{"compound": "single H atom inserted into amorphous W4N", "system": "one cell, most stable site, distances to neighboring W atoms 1.89, 1.90 and 1.94 Å, without ZPE correction", "method": "RPBE on rescaled r²SCAN geometries", "remark": "not checked against measurements; a learned potential made the glass", "dissolution energy per atom from gaseous H2 at the most stable site [eV]": -0.01}
{"compound": "single Cl atom inserted into amorphous Ta4N", "system": "single-cell result, most stable binding site, local environment Ta 2.43, 2.46, 2.68, 2.76, 2.78 Å, without zero-point energy", "method": "r2SCAN", "remark": "not checked against measurements; a most stable site has a host atom moved to another place, and a lower one may have been missed; a learned potential made the glass", "dissolution energy per atom from gaseous Cl2 at the most stable site [eV]": -0.51}
{"compound": "single S atom inserted into amorphous Ti42Si8N50", "system": "in one cell, at the most stable site, with nearby atoms Ti 2.35, Ti 2.40, Ti 2.46, Ti 2.48, Si 2.61 Å away, without zero-point energy", "method": "r2SCAN", "remark": "not checked against measurements; the glass itself settled at a site, which makes this unsure; a most stable site has a host atom moved to another place, and a lower one may have been missed; a learned potential made the glass", "solution energy E_sol at the lowest-energy site (per atom, referenced to triplet S2 gas) [eV]": -2.67}
{"compound": "single Br atom inserted into amorphous Ta36Si14N50", "system": "averaged over supercells, no ZPE correction", "method": "r2SCAN", "remark": "not checked against measurements; a most stable site has a host atom moved to another place, and a lower one may have been missed; the glass itself settled at a site, which makes this unsure; a learned potential made the glass", "dissolution energy per atom from gaseous Br2 at the most stable site [eV]": 0.04}
{"compound": "single C atom inserted into amorphous W36Si14N50", "system": "averaged over supercells, no ZPE correction", "method": "RPBE on rescaled r²SCAN geometries", "remark": "not checked against measurements; a cell of the glass isn't fully settled; a most stable site has a host atom moved to another place, and a lower one may have been missed; the glass itself settled at a site, which makes this unsure; a learned potential made the glass", "solution energy per solute atom at the energetically preferred site, with respect to diamond [eV]": 0.02}
{"compound": "an extra N atom in amorphous W4N", "system": "in one cell, at the most stable site, with nearby atoms W 2.03, W 2.03, W 2.04, W 2.23, W 2.31 Å away, without zero-point energy", "method": "r2SCAN", "remark": "not checked against measurements; the glass itself settled at a site, which makes this unsure; a learned potential made the glass", "dissolution energy per atom from gaseous N2 at the most stable site [eV]": -1.11}
{"compound": "single O atom inserted into amorphous Ta4N5", "system": "one cell, most stable site, distances to neighboring Ta atoms 1.95, 2.15 and 2.36 Å, without ZPE correction", "method": "PBEsol on rescaled r²SCAN geometries", "remark": "not checked against measurements; a most stable site has a host atom moved to another place, and a lower one may have been missed; a learned potential made the glass", "solution energy E_sol at the lowest-energy site (per atom, referenced to triplet O2 gas) [eV]": -4.24}